Computed values

Task: estimate the HSE result for a neutral P vacancy (site 3 of 4) in In6P4AsSb (C2) (36-atom cell).
Answer: calculated largest energy gap near the Fermi level 0.250 eV and calculated energy separation between the highest filled and lowest empty states 0.000 eV

Task: estimate the HSE result for a V_P (q = 0) center in CsK2ScP2O8 (P-3m1) (cell size N_atoms = 28) (remark: doubtful: the cell's symmetry or starting geometry may have kept it from a lower structure).
Answer: calculated largest energy gap near the Fermi level 1.992 eV, calculated energy separation between the highest filled and lowest empty states 0.000 eV, net spin magnetization integrated over the cell 5 Bohr magnetons and largest on-site spin moment 1.574 Bohr magnetons

Q: What does HSE give for Pb3O4 (P42/mbc)?
A: The calculated largest energy gap near the Fermi level is 2.080 eV and the calculated energy separation between the highest filled and lowest empty states is 2.080 eV.
Experimentally, it has a band gap of 2.14 eV (red lead).

Task: estimate the DD-PBE0 result for Al4N3P (Pm).
Answer: calculated largest energy gap near the Fermi level 1.686 eV and calculated energy separation between the highest filled and lowest empty states 1.686 eV

Task: estimate the GGA-PBEsol result for a Sb_Te center in Cu2ZnSiS2Te2 (C2) (substituted fraction x = 1/8).
Answer: calculated largest energy gap near the Fermi level 0.523 eV and calculated energy separation between the highest filled and lowest empty states 0.000 eV

Q: What does HSE give for a Br_O center (site 1 of 2) in Mg2SiO4 (P-3m1) (substituted fraction x = 1/24)?
A: The calculated largest energy gap near the Fermi level is 5.891 eV and the calculated energy separation between the highest filled and lowest empty states is 0.000 eV.
Measurements on undoped Mg2SiO4 (forsterite, Pnma) find a band gap of 8.7 eV (300 K, normal-incidence specular reflectance).

Task: estimate the HSE result for a P_Al (q = 0) center (site 2 of 2) in InGa2Al3P6 (P-4m2) (cell size N_atoms = 24).
Answer: calculated largest energy gap near the Fermi level 0.673 eV and calculated energy separation between the highest filled and lowest empty states 0.000 eV

Task: estimate the HSE result for Ge substituting for Al in K2H2AlOF5 (Cmcm) (1 in 4).
Answer: calculated largest energy gap near the Fermi level 4.081 eV, calculated energy separation between the highest filled and lowest empty states 1.779 eV, net spin magnetization integrated over the cell 1 Bohr magnetons and largest on-site spin moment 0.297 Bohr magnetons

Task: estimate the HSE result for AgGaSTe (Cc).
Answer: calculated largest energy gap near the Fermi level 1.572 eV and calculated energy separation between the highest filled and lowest empty states 1.572 eV

Q: What does DD-RSH-CAM give for an As_S center in ordered BeS0.5Se0.5 (I-42d) (substituted fraction x = 1/8) (remark: doubtful: differences from other cells or methods may come from unequal k-meshes, smearings or other settings)?
A: The calculated largest energy gap near the Fermi level is 2.080 eV, the net spin magnetization integrated over the cell is 1 Bohr magnetons and the largest on-site spin moment is 0.317 Bohr magnetons.

Q: What does GGA-PBEsol give for zinc-blende ZnO?
A: The calculated largest energy gap near the Fermi level is 0.599 eV and the calculated energy separation between the highest filled and lowest empty states is 0.599 eV.
Measurements on ZnO (F-43m) find a band gap of 3.27 eV (zinc blende).

Task: estimate the PBE0 result for LiYW2O8 (P2/c).
Answer: calculated largest energy gap near the Fermi level 5.855 eV and calculated energy separation between the highest filled and lowest empty states 5.855 eV